Computed values

With PBE, we obtain for a 2D slab of Mo2SSe3 an enthalpy of formation of -0.73 eV/atom.

Calculations on BaSrHfSnO6 in F-43m with PBE (remark: doubtful: it includes the strain energy of another functional's geometry) yield an enthalpy of formation of -2.74 eV/atom.